Calculated properties

| Crystal | Case | Method | Work function [eV] |
|---|---|---|---|
| C | atomically thin sheet, strained -1% along both in-plane axes | revTPSS | 4.06 |